AM05 gives Au2B (space group No. 58) a DOS near E_F (about ±0.4 eV) of 0.329 states/eV per atom.
SCAN predicts that NaZnCl3 (space group R-3) (on the lattice of NaMnCl3) has a calculated direct band gap of 4.601 eV.
r2SCAN gives HfNi2P2 (space group No. 164) (cell parameters taken from TaNi2P2) an electron-phonon resistivity at 300 K of 20.2 μΩ-cm.
r2SCAN+D3(BJ)-ATM gives orthorhombic perovskite potassium niobium oxide (under biaxial strain of -0.8% in the (010) plane) a static dielectric constant of 76.4. Experiment gives unstrained KNbO3 (perovskite, Amm2) a static permittivity of 700 (298 K).